Computed values

## BeHgSnSe4 (I-4)
PET-OMAD-S (machine-learned potential) results
remark: without LO-TO splitting
top zone-centre optical mode: 490 cm⁻¹

## Co3AgAu2Sb6 (R-3)
PET-OMat-S (machine-learned potential) results
remark: without LO-TO splitting
top zone-centre optical mode: 199 cm⁻¹

## Al1 P1 S1 Sn1 (P3m1)
DFT (LDA) results
remark: without LO-TO splitting
top zone-centre optical mode: 389 cm⁻¹

## Cu1 Ni4 Pt3 (I4/mmm)
PET-OMat-S (machine-learned potential) results
remark: without LO-TO splitting
top zone-centre optical mode: 241 cm⁻¹

## Nb3 W2 (C2/m)
PET-OMat-S (machine-learned potential) results
remark: without LO-TO splitting
top zone-centre optical mode: 244 cm⁻¹

## K1 La1 Te4 (P4/nbm)
LDA+U results
remark: without LO-TO splitting
top zone-centre optical mode: 174 cm⁻¹

## Co2 Ni7 (P-31m)
PET-OMat-S (machine-learned potential) results
remark: without LO-TO splitting
top zone-centre optical mode: 269 cm⁻¹

## LiLa2AuO2Se2 (P-4m2)
PBEsol+D3 results
remark: without LO-TO splitting
top zone-centre optical mode: 459 cm⁻¹

## Ba1 O3 Pd1 (P63mc)
MACE-MPA-0 (machine-learned potential) results
remark: without LO-TO splitting
top zone-centre optical mode: 553 cm⁻¹

## Ir2 Mg2 Sc1 Ti1 Zn2 (P-4m2)
SevenNet-0 (machine-learned potential) results
remark: without LO-TO splitting
top zone-centre optical mode: 271 cm⁻¹

## Hf1 Si4 Ta5 (P4/m)
PET-OMat-S (machine-learned potential) results
remark: without LO-TO splitting
top zone-centre optical mode: 449 cm⁻¹

## Ru7Ni (Fm-3m)
SevenNet-0 (machine-learned potential) results
remark: without LO-TO splitting
top zone-centre optical mode: 240 cm⁻¹

## Pb2 Rh6 Sn1 Ti3 (Immm)
MACE-MPA-0 (machine-learned potential) results
remark: without LO-TO splitting
top zone-centre optical mode: 225 cm⁻¹

## Cu1 Pd9 Sn2 (P4/mmm)
PET-OMat-S (machine-learned potential) results
remark: without LO-TO splitting
top zone-centre optical mode: 201 cm⁻¹

## Ir8 Mo1 Ni1 Ta2 (P3m1)
PET-OMat-S (machine-learned potential) results
remark: without LO-TO splitting
top zone-centre optical mode: 362 cm⁻¹

## Ga1 Li3 N2 (Ia-3), under biaxial strain of -2% in the (110) plane
DFT (PBEsol) results
remark: without LO-TO splitting
top zone-centre optical mode: 769 cm⁻¹

## Al1 Ga4 In1 N8 Y2 (Amm2)
PET-OMat-S (machine-learned potential) results
remark: without LO-TO splitting
top zone-centre optical mode: 649 cm⁻¹

## Ge1 Ir4 La2 Pb3 (P-4m2)
PET-MAD-S 1.6 (machine-learned potential) results
remark: without LO-TO splitting
top zone-centre optical mode: 198 cm⁻¹

## TiSn2S6 (R-3)
rVV10 results
remark: without LO-TO splitting
top zone-centre optical mode: 306 cm⁻¹

## Ge1 N4 Si1 Zn2 (I-4)
PET-OMAD-S (machine-learned potential) results
remark: without LO-TO splitting
top zone-centre optical mode: 812 cm⁻¹

## C18H14O2S2 (P-1), external pressure of 1 GPa
r2SCAN+D3(BJ) results
remark: without LO-TO splitting
top zone-centre optical mode: 3214 cm⁻¹

## C1 In4 O4 (Cmc21)
SevenNet-l3i5 (machine-learned potential) results
remark: without LO-TO splitting
top zone-centre optical mode: 656 cm⁻¹

## Mg2 Nb2 O7 (C2/m)
MACE-MPA-0 (machine-learned potential) results
remark: without LO-TO splitting
top zone-centre optical mode: 830 cm⁻¹

## Cu4 Hg1 Mg1 Se4 Sn2 Te4 (Amm2)
PET-OMat-S (machine-learned potential) results
remark: without LO-TO splitting
top zone-centre optical mode: 259 cm⁻¹